First-principles data

Crystal & System & Theory & Remark & Result \\
\hline
non-crystalline Ga$_2$O$_3$ & Ga atom (bonded to 5 O; 3.61 Å from the defect) at interstitial H (charge -1; as H on metal; nearest metals Ga at 1.7 Å, Ga at 1.8 Å, Ga at 2.6 Å, Ga at 3.2 Å and Ga at 3.4 Å) & DFT-r2SCAN & such values missed their lab check; a learned potential made the glass; usually not the lowest form at this charge; the sign means little, as η is near 1 & quadrupole coupling C_Q of ⁷¹Ga 17.1 MHz; field-gradient asymmetry η 0.91 \\
amorphous 1:4:1 indium-gallium-zinc oxide & Ga atom (bonded to 5 O; 3.62 Å from the defect) at an O vacancy (charge +2; the missing O was bonded to 2 In and 1 Ga; nearest metals Ga at 2.2 Å, In at 2.5 Å, In at 2.6 Å, Ga at 3.1 Å and In at 3.4 Å) & LAK on r2SCAN geometries & such values missed their lab check; a learned potential made the glass & quadrupole coupling C_Q of ⁷¹Ga 22.3 MHz \\
amorphous InGaZnO4 & Ga atom (bonded to 4 O; to 5 O without the defect; 2.60 Å from the defect) at an O vacancy holding one H (charge -1; as H on metal; the missing O was bonded to 1 In and 2 Ga; nearest metals Ga at 1.5 Å, Zn at 1.6 Å, Zn at 2.3 Å, Ga at 2.5 Å and Ga at 3.0 Å) & LAK on r2SCAN geometries & such values missed their lab check; a learned potential made the glass; metals trap two of the electrons, and in HSE06 such forms are almost never as stable as charge +1 & quadrupole coupling C_Q of ⁷¹Ga 29.2 MHz \\
a-In-Ga-O (cation ratio In:Ga = 1:2) & Ga atom (bonded to 4 O; 3.51 Å from the defect) at interstitial H (charge +1; as a hydroxyl; nearest metals Ga at 2.4 Å, In at 2.5 Å, Ga at 2.6 Å, In at 2.7 Å and Ga at 2.8 Å) & DFT-r2SCAN & such values missed their lab check; a learned potential made the glass & quadrupole coupling C_Q of ⁷¹Ga -20.7 MHz; field-gradient asymmetry η 0.79 \\
amorphous 5:1:3 indium-gallium-zinc oxide & Ga atom (bonded to 4 O at 1.83 to 1.86 Å), quenched sample no. 2, free of defects & LAK on r2SCAN geometries & such values missed their lab check; a learned potential made the glass & quadrupole coupling C_Q of ⁷¹Ga 10.6 MHz \\
a-In-Ga-O (cation ratio In:Ga = 1:1) & Ga atom (with a share of the trapped electrons; neighbours O at 1.84, 1.91 and 1.92 Å; nearest metal In at 2.62 Å; 1.52 Å from the defect) at an O vacancy (charge 0; the missing O was bonded to 2 In and 1 Ga; nearest metals Ga at 1.5 Å, In at 1.7 Å, In at 2.7 Å, Ga at 3.1 Å and Ga at 3.2 Å) & DFT-r2SCAN & such values missed their lab check; a learned potential made the glass & quadrupole coupling C_Q of ⁷¹Ga -17.4 MHz; field-gradient asymmetry η 0.30 \\
amorphous 2:1:3 indium-gallium-zinc oxide & Ga atom (bonded to 4 O; 2.83 Å from the defect) at interstitial H (charge -1; as H on metal; nearest metals In at 1.7 Å, Ga at 2.6 Å, Zn at 2.7 Å, Ga at 2.8 Å and Zn at 3.1 Å) & LAK on r2SCAN geometries & such values missed their lab check; a learned potential made the glass; usually not the lowest form at this charge; includes a lasting rearrangement of the glass & quadrupole coupling C_Q of ⁷¹Ga 16.4 MHz \\
amorphous 1:3:2 indium-gallium-zinc oxide & Ga atom (bonded to 5 O at 1.85 to 2.07 Å), quenched sample no. 1, free of defects & DFT-r2SCAN & such values missed their lab check; a learned potential made the glass & quadrupole coupling C_Q of ⁷¹Ga 11.8 MHz; field-gradient asymmetry η 0.32 \\